Hf in Fmm2 / r2SCAN / mean Bader atomic volume of hafnium 22.4 Å³
HfTiAu6 in Pmm2 / r2SCAN / mean Bader atomic volume of hafnium 12.6 Å³ / mean Bader atomic volume of titanium 10.2 Å³ / mean Bader atomic volume of gold 19.5 Å³
Ni₁₂ZnGe₃ in P4/mmm / r2SCAN / mean Bader atomic volume of nickel 10.8 Å³ / mean Bader atomic volume of zinc 10.4 Å³ / mean Bader atomic volume of germanium 12.3 Å³
V₄O₃F₉ in P1 / r²SCAN+U / mean Bader atomic volume of vanadium 7.2 Å³ / mean Bader atomic volume of oxygen 15.1 Å³ / mean Bader atomic volume of fluorine 13.9 Å³